Calculated properties

Rb2Ni3InF12 [R-3m] / hybrid DFT (HSE06) / calculated E_gap 0.0 eV
PbBOF3 [P21/c] / hybrid DFT (HSE06) / calculated E_gap 6.3 eV
ZrV6Ga6 [Immm] / DFT (r2SCAN) / Bader volume averaged over Zr sites 15.4 Å^3 / Bader volume averaged over V sites 12.2 Å^3 / Bader volume averaged over Ga sites 19.1 Å^3
Ti5Pt6Zn [Immm] / DFT (r2SCAN) / ρ × λ (worst axis) 26.4 ×10⁻¹⁶ Ω m²
MgTaMoO6 [P42nm] / r2SCAN+U / mh* (ab plane) 11 m₀ / mh* along c 2.3 m₀
Zn3GaAlSe6 [R3] / DFT (r2SCAN) / electron DOS mass mde 0.19 m₀ / 300 K effective density of conduction-band states NC 2e+18 cm⁻³ / energy of the next conduction band above the lowest one 0.69 eV / mh* 1.1 m₀ / hole density-of-states effective mass 2.9 m₀ / NV (300 K) 1.2e+20 cm⁻³
Mn3Sn3Te2O16 [Cm] / r2SCAN+U / electron band mass 3.20 m₀
SrCa2TeO6 [R-3] / DFT (r2SCAN) / mn* parallel to the (001) plane 0.54 m₀ / electron effective mass along [001] 0.48 m₀